With DFT (r2SCAN), we obtain for holmium copper silicide (Ho3Cu7Si4) in C2/m, #12 an E_form of -0.5 eV/atom.
With DFT (r2SCAN), we obtain for LiPt2 in Fd-3m (no spin) an E_form of -0.5 eV/atom.